Crystal  Case  Theory  Remark  Mean energy of the minority-spin Nb d level in the conduction band (above the valence band edge) [eV]  Bottom of the minority-spin Nb d level in the conduction band (above the valence band edge) [eV]  Top of the minority-spin Nb d level in the conduction band (above the valence band edge) [eV]  Electron filling of the minority-spin niobium d level within the conduction band [%]  Share on Nb of the minority-spin Nb d level in the conduction band [%]
monoclinic β polymorph of Ga2O3 (C2/m) with Ga-site Nb doping (site fraction 4.17%, dopant density 1.6×10²¹/cm³)  ordered array of neutral impurities, 6 nearest-neighbor O, pure host's r2SCAN lattice, local symmetry Cs, spin-orbit coupling neglected  TASK on r²SCAN geometries  not checked against measurements; dopant states pin the Fermi level, so the carrier count is an estimate  6.84  6.44  7.23  0.0  60
monoclinic β polymorph of Ga2O3 (C2/m) with Ga-site Nb doping (site fraction 8.33%, dopant density 3.2×10²¹/cm³)  ordered array of neutral impurities, 6 nearest-neighbor O, pure host's r2SCAN lattice, local symmetry Cs, spin-orbit coupling neglected  LAK on r²SCAN geometries  not checked against measurements; dopant states pin the Fermi level, so the carrier count is an estimate  6.17  5.57  6.71  0.0  66
Nb-doped ZnO (P63mc, 2.08% of Zn sites substituted, 8.8×10²⁰ cm⁻³)  periodic array of neutral dopants, at the undoped r2SCAN lattice, site symmetry m, no spin-orbit coupling  LAK on r²SCAN geometries  not checked against measurements; another form is close in energy, and other methods may prefer it  4.46  3.80  5.25  0.0  55
R3m-phase InGaZnO4 doped on the Ga site at Nb/(Nb + Ga) = 11.1 at.% (1.4×10²¹ Nb atoms/cm³)  crystalline, Ga and Zn in distinct layers, ordered neutral dopants, lattice constants fixed at pristine r2SCAN values, dopant site symmetry m, SOC neglected  TASK on r²SCAN geometries  not checked against measurements; another form is close in energy, and other methods may prefer it  5.13  4.68  5.69  0.0  65
SnO2:Nb (P42/mnm, 4.17% of the Sn sublattice, [Nb] = 1.1×10²¹ cm⁻³)  neutral dopants in a periodic supercell, undoped r2SCAN lattice parameters, without SOC  DFT-r2SCAN  not checked against measurements; dopant states pin the Fermi level, so the carrier count is an estimate  4.25  3.90  4.53  0.0  62